First-principles data

formula & space group & case & theory & remark & result \\
\hline
CoAlF6 & R-3 & Si substituting for Al, 1 in 4 & r²SCAN & doubtful: the run may have ended in a false, metastable or unconverged electronic or spin state & DOS within ~0.4 eV of E$_{F}$ 0.225 states/eV per atom; spin polarisation near the Fermi level -100 %; net μ$_{spin}$ per cell 15 μ_B; maximum local spin moment 3.144 μ_B \\
RhPd12Ag3 & P4/mmm & neutral Ag vacancy (site 1 of 2), 32-atom cell & PBEsol & - & DOS within ~0.4 eV of E$_{F}$ 1.297 states/eV per atom; spin polarisation near the Fermi level -4.04 %; net μ$_{spin}$ per cell 3.158 μ_B; maximum local spin moment 0.604 μ_B \\
BaSrScTiO$_{6}$ & F$\bar{4}$3m, no. 216 & - & PBEsol & - & DOS within ~0.4 eV of E$_{F}$ 0.610 states/eV per atom; arithmetic mean of the Voigt and Reuss shear moduli 84.48 GPa; Hill Young's modulus E$_{H}$ 214.2 GPa; highest Γ-point phonon frequency of the simulation cell 756.9 1/cm; Poisson's ratio (Hill) 0.268; isotropic aggregate V$_{P}$ 7.102 km s⁻¹ \\
Sc$_{2}$ZrNi$_{4}$Si$_{4}$ & Immm, no. 71 & Ge replacing Si (Ge$_{\mathrm{Si}}$) (9-fold site), 25% Ge doping & HSE06 & - & DOS within ~0.4 eV of E$_{F}$ 0.338 states/eV per atom \\
Sr$_{5}$Zn$_{6}$ & C2/m, no. 12 & Li replacing Zn (Li$_{\mathrm{Zn}}$) (site 3 of 3), on 1 of 18 sublattice sites & vdW-DF-cx & - & DOS within ~0.4 eV of E$_{F}$ 0.828 states/eV per atom \\
Ta5Nb3C8 & R-3m & N substituting for C (site 1 of 4), 12.5% N & PBEsol & - & DOS within ~0.4 eV of E$_{F}$ 0.337 states/eV per atom \\
NiCu3O6 & Cmmm & H substituting for O (4-fold site), 1 in 18 & HSE06 & - & DOS within ~0.4 eV of E$_{F}$ 0.064 states/eV per atom; spin polarisation near the Fermi level -71.17 %; net μ$_{spin}$ per cell 10 μ_B; maximum local spin moment 1.067 μ_B \\
NbW3Se6Te2 & Pm & Ta substituting for W (site 1 of 3), 1 in 6 & HSE06 & - & DOS within ~0.4 eV of E$_{F}$ 0.316 states/eV per atom \\
TaMoCo$_{5}$Al & Amm2, no. 38 & - & HISS & doubtful: the cell may not be fully relaxed & DOS within ~0.4 eV of E$_{F}$ 0.434 states/eV per atom \\
ScNi$_{7}$ & P$\bar{6}$m2, no. 187 & Fe replacing Ni (Fe$_{\mathrm{Ni}}$) (site 3 of 3), on 1 of 21 sublattice sites & SOGGA & - & DOS within ~0.4 eV of E$_{F}$ 1.271 states/eV per atom; spin polarisation near the Fermi level -38.19 %; net μ$_{spin}$ per cell 9.305 μ_B; maximum local spin moment 2.681 μ_B \\
ZrTi2Fe3 & P4/mmm & Co substituting for Fe (next to 6 Fe, 4 Ti and 4 Zr), 1 in 12 & PBEsol & - & DOS within ~0.4 eV of E$_{F}$ 0.631 states/eV per atom; spin polarisation near the Fermi level 6.22 %; maximum local spin moment 0.547 μ_B \\
MnAu$_{12}$Ag$_{3}$ & P4/mmm, no. 123 & - & PBEsol & doubtful & DOS within ~0.4 eV of E$_{F}$ 0.346 states/eV per atom \\
Au4Al & I4/m & neutral Al-on-Au antisite, 25-atom cell & WC & - & DOS within ~0.4 eV of E$_{F}$ 0.263 states/eV per atom \\
ReMo$_{3}$S$_{4}$Se$_{4}$ & P3m1, No. 156 & Se-site Te (site 3 of 4), sublattice concentration 1/12 & rVV10 & - & DOS within ~0.4 eV of E$_{F}$ 0.393 states/eV per atom \\
RhPd$_{3}$Ge$_{4}$ & Pm, no. 6 & neutral Ge monovacancy (V$_{\mathrm{Ge}}$) (site 2 of 4), 32-atom supercell & HSE06 & - & DOS within ~0.4 eV of E$_{F}$ 0.266 states/eV per atom \\
LaNi$_{4}$Au & P$\bar{6}$m2, no. 187 & - & BEEF-vdW & - & DOS within ~0.4 eV of E$_{F}$ 0.988 states/eV per atom; spin polarisation near the Fermi level -23.90 %; maximum local spin moment 0.229 μ_B \\
MgTiGa2 & P4/mmm & - & r2SCAN+D3(BJ)-ATM & - & DOS within ~0.4 eV of E$_{F}$ 0.386 states/eV per atom \\
ZrCoPt2 & P4/mmm & neutral Zr vacancy, 32-atom cell & PBEsol & - & DOS within ~0.4 eV of E$_{F}$ 0.801 states/eV per atom; spin polarisation near the Fermi level -57.23 %; net μ$_{spin}$ per cell 9.132 μ_B; maximum local spin moment 1.367 μ_B \\
L10 NbIr & - & Mn replacing Nb (Mn$_{\mathrm{Nb}}$), on 1 of 16 sublattice sites & PBEsol & - & DOS within ~0.4 eV of E$_{F}$ 0.771 states/eV per atom \\
BaAgAl$_{3}$ & I4mm, no. 107 & neutral Ba monovacancy (V$_{\mathrm{Ba}}$), 25-atom supercell & v2-sregTM & - & DOS within ~0.4 eV of E$_{F}$ 0.462 states/eV per atom \\
CaMgZn$_{2}$Al$_{2}$ & P$\bar{3}$m1, no. 164 & neutral Ca-on-Mg antisite (Ca$_{\mathrm{Mg}}$), 36-atom supercell & LDA & - & DOS within ~0.4 eV of E$_{F}$ 0.397 states/eV per atom \\
Hf$_{3}$VAl$_{2}$C$_{2}$ & P3m1, no. 156 & neutral vanadium monovacancy (v$_{\mathrm{V}}$), 32-atom supercell & HSE06 & - & DOS within ~0.4 eV of E$_{F}$ 0.263 states/eV per atom \\
Sn$_{3}$GeSi$_{6}$ & Cm, no. 8 & - & PBEsol & - & DOS within ~0.4 eV of E$_{F}$ 0.092 states/eV per atom \\
YbPtGe & Pnma, no. 62 & - & SCAN+rVV10 & - & DOS within ~0.4 eV of E$_{F}$ 0.455 states/eV per atom \\